Calculated properties

Calculations on tetragonal Ag2AlH5 (space group P4/mmm, No. 123) with PBEsol (remark: without LO-TO splitting) yield a highest zone-center phonon frequency of 2652 cm-1.
With rVV10, we obtain for rhombohedral SnGeSeTe (space group R3m, No. 160) (remark: without LO-TO splitting) a highest zone-center phonon frequency of 166 cm-1.
With MACE-MPA-0 (machine-learned potential), we obtain for rhombohedral BaBi2HfO6 (space group R3, No. 146) (remark: without LO-TO splitting) a highest zone-center phonon frequency of 562 cm-1.
Calculations on orthorhombic NiAuSn8 (space group C222, No. 21) with PBEsol (remark: without LO-TO splitting) yield a highest zone-center phonon frequency of 175 cm-1.
Calculations on tetragonal ordered Sn0.5Si2.5N4 (space group I-4, No. 82) (with the lattice vectors of GeSi5N8) with PBEsol (remark: without LO-TO splitting) yield a highest zone-center phonon frequency of 1043 cm-1.
With EAM (force field), we obtain for Pd4Au5 (space group I4/mmm) (remark: without LO-TO splitting) a highest zone-center phonon frequency of 157 cm-1.
Calculations on Rb3KCu2P2 (space group Pm) with PET-MAD-S 1.6+D3(BJ) (machine-learned potential) (remark: without LO-TO splitting) yield a highest zone-center phonon frequency of 346 cm-1.
With EAM (force field), we obtain for orthorhombic Ti5Co6Cu (space group Immm, No. 71) (remark: doubtful: it relaxed to a cell whose proportions differ from the given one's by over 8%; without LO-TO splitting) a highest zone-center phonon frequency of 312 cm-1.
With PBEsol, we obtain for hexagonal Pb3Si3N8 (space group P-6, No. 174) (remark: without LO-TO splitting) a highest zone-center phonon frequency of 901 cm-1.
With PET-OMat-S (machine-learned potential), we obtain for cubic Ca8Ir (space group Fm-3m, No. 225) (remark: without LO-TO splitting) a highest zone-center phonon frequency of 219 cm-1.
With SevenNet-l3i5 (machine-learned potential), we obtain for rhombohedral Mg2Co3Ga (space group R-3m, No. 166) (remark: without LO-TO splitting) a highest zone-center phonon frequency of 316 cm-1.
Calculations on UIrGa5 (space group P4/mmm) with r2SCAN (remark: without LO-TO splitting) yield a highest zone-center phonon frequency of 245 cm-1.
Calculations on cubic NbRh2 (space group Fd-3m, No. 227) with PBEsol (remark: without LO-TO splitting) yield a highest zone-center phonon frequency of 356 cm-1.
Calculations on tetragonal YScSi (space group I4/mmm, No. 139) with r2SCAN (remark: without LO-TO splitting) yield a highest zone-center phonon frequency of 284 cm-1.
With PET-OMAD-S (machine-learned potential), we obtain for monoclinic TiZr5N5 (space group C2/m, No. 12) (remark: without LO-TO splitting) a highest zone-center phonon frequency of 564 cm-1.
Calculations on tetragonal MgCr2Pd9 (space group I4/mmm, No. 139) with PET-OMat-S (machine-learned potential) (remark: not the ground state; without LO-TO splitting) yield a highest zone-center phonon frequency of 257 cm-1.
Calculations on tetragonal Pt4Fe4Ga (space group I4/mmm, No. 139) with MACE-MPA-0 (machine-learned potential) (remark: without LO-TO splitting) yield a highest zone-center phonon frequency of 214 cm-1.
With MACE-MPA-0 (machine-learned potential), we obtain for orthorhombic Sc4BiTe3 (space group Pmmm, No. 47) (remark: without LO-TO splitting) a highest zone-center phonon frequency of 195 cm-1.
With PBEsol, we obtain for rhombohedral Co2CuAl4 (space group R-3m, No. 166) (remark: without LO-TO splitting) a highest zone-center phonon frequency of 379 cm-1.
With PBEsol, we obtain for CaCoF6 (space group R-3m) (remark: doubtful; without LO-TO splitting) a highest zone-center phonon frequency of 622 cm-1.
With PBEsol, we obtain for monoclinic CaSF (space group C2/m, No. 12) (remark: without LO-TO splitting) a highest zone-center phonon frequency of 534 cm-1.
With PBEsol, we obtain for tetragonal ordered Cs0.5Rb0.5H (space group P4/mmm, No. 123) (biaxially strained by +1.2% in the (110) plane) (remark: without LO-TO splitting) a highest zone-center phonon frequency of 706 cm-1.
With HSE06, we obtain for GaN4 (space group C2/m) (remark: without LO-TO splitting) a highest zone-center phonon frequency of 1386 cm-1.
With PET-MAD-S 1.6 (machine-learned potential), we obtain for monoclinic Pt2SbN3 (space group P21, No. 4) (remark: doubtful: it relaxed to a cell whose proportions differ from the given one's by over 8%; without LO-TO splitting) a highest zone-center phonon frequency of 1963 cm-1.